Q: What does r2SCAN give for AlBiSe (space group Pnma) (on the lattice of AlBiTe)?
A: The mean nearest-neighbor separation is 2.575 Å and the ⟨d_NN⟩ (Se site, 3-fold coordination) is 2.522 Å.

Task: estimate the PBEsol result for Mn2Rh3Sb (space group P-3m1) (+3% biaxial strain in the (0001) plane, other dimensions held).
Answer: mean nearest-neighbor separation 2.636 Å, shortest Mn–neighbor distance in the first coordination shell 2.614 Å and distance from manganese to the furthest atom in its first coordination sphere 3.176 Å

Q: What does HSE06 give for In2HfBr2I4 (space group C2/m) (+3% biaxial strain in the (100) plane, other dimensions held)?
A: The mean nearest-neighbor separation is 2.893 Å, the shortest Hf–neighbor distance in the first coordination shell is 2.555 Å and the distance from hafnium to the furthest atom in its first coordination sphere is 2.871 Å.

Q: What does PBEsol give for NaAg2GaCl6 (space group R3) (on the lattice of NaAg2InCl6)?
A: The mean nearest-neighbor separation is 2.489 Å and the ⟨d_NN⟩ (Ga site, 6-fold coordination) is 2.404 Å.

Task: estimate the PBEsol result for a nanosheet of CrAsS4 (on the lattice of CrPS4).
Answer: mean nearest-neighbor separation 2.213 Å, thickness d from the bottommost to the topmost atom 3.703 Å and ⟨d_NN⟩ (As site, 4-fold coordination) 2.192 Å

Q: What does HSE06 give for MgHgZnSe3 (space group Imm2) (on the lattice of MgHgZnS3)?
A: The mean nearest-neighbor separation is 2.424 Å and the ⟨d_NN⟩ (Se site, 4-fold coordination) is 2.456 Å.

Q: What does rev-vdW-DF2 give for 2H-VS2 (space group P63/mmc) (+1.2% shear strain between [1-100] and [0001])?
A: The mean nearest-neighbor separation is 2.349 Å, the shortest S–neighbor distance in the first coordination shell is 2.349 Å and the distance from sulfur to the furthest atom in its first coordination sphere is 2.352 Å.

Q: What does r2SCAN give for Sr4Sn3O10 (space group I4/mmm) (+2.4% biaxial strain in the (100) plane, other dimensions held)?
A: The mean nearest-neighbor separation is 2.209 Å, the shortest O–neighbor distance in the first coordination shell is 2.035 Å and the distance from oxygen to the furthest atom in its first coordination sphere is 2.090 Å.

Q: What does r2SCAN+D3(BJ) give for Hf2NbS5Te (space group Cm) (-1.5% uniaxial strain along [100], other dimensions held)?
A: The mean nearest-neighbor separation is 2.529 Å, the shortest S–neighbor distance in the first coordination shell is 2.480 Å and the distance from sulfur to the furthest atom in its first coordination sphere is 2.541 Å.

Q: What does r2SCAN give for Cd4STe3 (space group R3m) (on the lattice of Hg4STe3)?
A: The mean nearest-neighbor separation is 2.739 Å and the ⟨d_NN⟩ (Cd site, 4-fold coordination) is 2.786 Å.

Task: estimate the rev-vdW-DF2 result for VHfTaS6 (space group R3) (on the lattice of VHfTaSe6).
Answer: mean nearest-neighbor separation 2.474 Å and ⟨d_NN⟩ (S site, 3-fold coordination) 2.497 Å

Task: estimate the PBEsol result for SmIn2O4Cl (space group P4/mmm) (on the lattice of SmBi2O4Cl).
Answer: mean nearest-neighbor separation 2.324 Å and ⟨d_NN⟩ (In site, 4-fold coordination) 2.115 Å

Q: What does r2SCAN give for Ba3Sr5Ti8O24 (space group P4/mmm) (+3% biaxial strain in the (110) plane, other dimensions held)?
A: The mean nearest-neighbor separation is 2.096 Å, the shortest Sr–neighbor distance in the first coordination shell is 2.757 Å and the distance from strontium to the furthest atom in its first coordination sphere is 2.931 Å.

Q: What does r2SCAN give for Sc3S (space group Cmcm) (+3% uniaxial strain along [010], other dimensions held)?
A: The mean nearest-neighbor separation is 2.685 Å, the shortest Sc–neighbor distance in the first coordination shell is 2.676 Å and the distance from scandium to the furthest atom in its first coordination sphere is 2.809 Å.

Q: What does PBEsol give for Co4NiAl3 (space group P4mm) (+3.38% shear strain between [001] and [100])?
A: The mean nearest-neighbor separation is 2.372 Å, the shortest Ni–neighbor distance in the first coordination shell is 2.349 Å and the distance from nickel to the furthest atom in its first coordination sphere is 2.548 Å.

Q: What does PBEsol give for FeCo (space group Pnma) (on the lattice of TiCo)?
A: The mean nearest-neighbor separation is 2.368 Å and the ⟨d_NN⟩ (Fe site, 11-fold coordination) is 2.629 Å.

Task: estimate the PBEsol result for BaNaNiF6 (space group C2) (on the lattice of BaCuNiF6).
Answer: mean nearest-neighbor separation 1.978 Å and ⟨d_NN⟩ (Na site, 4-fold coordination) 2.194 Å

Task: estimate the r2SCAN+rVV10 result for TiSiC2 (space group Pmm2) (on the lattice of PbSiC2).
Answer: mean nearest-neighbor separation 1.808 Å and ⟨d_NN⟩ (Ti site, 4-fold coordination) 2.392 Å

Q: What does r2SCAN give for LaAlRu2O6 (space group R3) (on the lattice of LaScRu2O6)?
A: The mean nearest-neighbor separation is 2.028 Å and the ⟨d_NN⟩ (Al site, 6-fold coordination) is 1.970 Å.

Task: estimate the PBEsol result for EuZn (space group Pnma) (on the lattice of EuAg).
Answer: mean nearest-neighbor separation 2.920 Å and ⟨d_NN⟩ (Zn site, 9-fold coordination) 3.108 Å

Task: estimate the r2SCAN result for ZnAu2Ga (space group P63/mmc) (on the lattice of MgAu2Ga).
Answer: mean nearest-neighbor separation 2.710 Å and ⟨d_NN⟩ (Zn site, 8-fold coordination) 2.901 Å

Q: What does HSE06 give for In2Al5P6As (space group R3m) (+1.5% biaxial strain in the (11-20) plane, other dimensions held)?
A: The mean nearest-neighbor separation is 2.416 Å, the shortest As–neighbor distance in the first coordination shell is 2.460 Å and the distance from arsenic to the furthest atom in its first coordination sphere is 2.662 Å.

Q: What does r2SCAN give for Hf2B3C (space group Imm2) (-3% uniaxial strain along [010], other dimensions held)?
A: The mean nearest-neighbor separation is 1.971 Å, the shortest B–neighbor distance in the first coordination shell is 1.693 Å and the distance from boron to the furthest atom in its first coordination sphere is 1.794 Å.

Task: estimate the PBEsol result for Mn3Cu (space group Pmmn) (-2.25% uniaxial strain along [001], other dimensions held) (remark: doubtful).
Answer: mean nearest-neighbor separation 2.415 Å, shortest Mn–neighbor distance in the first coordination shell 2.414 Å and distance from manganese to the furthest atom in its first coordination sphere 2.492 Å

Q: What does r2SCAN+D3(BJ) give for Ga2STe2 (space group C2/m) (+2.4% shear strain between [001] and [010])?
A: The mean nearest-neighbor separation is 2.388 Å, the shortest Te–neighbor distance in the first coordination shell is 2.661 Å and the distance from tellurium to the furthest atom in its first coordination sphere is 2.694 Å.

Task: estimate the HSE06+D3 result for InGa7Te3Se5 (space group P3m1) (+3% biaxial strain in the (0001) plane, other dimensions held).
Answer: mean nearest-neighbor separation 2.545 Å, shortest Se–neighbor distance in the first coordination shell 2.541 Å and distance from selenium to the furthest atom in its first coordination sphere 2.548 Å

Task: estimate the PBEsol result for Cr4FeCoAl6 (space group Amm2) (on the lattice of FeRu4CoAl6).
Answer: mean nearest-neighbor separation 2.523 Å and average distance from the Cr site to the atoms in its nearest-neighbour shell 2.692 Å

Q: What does r2SCAN give for GeSi3 (space group P-4m2) (on the lattice of SnSi3)?
A: The mean nearest-neighbor separation is 2.468 Å and the ⟨d_NN⟩ (Ge site, 4-fold coordination) is 2.495 Å.

Task: estimate the PBEsol result for EuPtGe3 (space group I4mm) (+2.25% shear strain between [100] and [001]).
Answer: mean nearest-neighbor separation 2.602 Å, shortest Eu–neighbor distance in the first coordination shell 3.220 Å and distance from europium to the furthest atom in its first coordination sphere 3.511 Å

Task: estimate the PBEsol result for FePt4Pd (space group P4/mmm) (spins up-up-down).
Answer: mean nearest-neighbor separation 2.674 Å

Task: estimate the r2SCAN result for AgCu2In5 (space group Cm) (-2.4% biaxial strain in the (001) plane, other dimensions held).
Answer: mean nearest-neighbor separation 2.772 Å, shortest Ag–neighbor distance in the first coordination shell 2.795 Å and distance from silver to the furthest atom in its first coordination sphere 3.086 Å

Task: estimate the r2SCAN result for CdHg3Te4 (space group I-42m) (+2% biaxial strain in the (100) plane, other dimensions held).
Answer: mean nearest-neighbor separation 2.881 Å, shortest Hg–neighbor distance in the first coordination shell 2.884 Å and distance from mercury to the furthest atom in its first coordination sphere 2.885 Å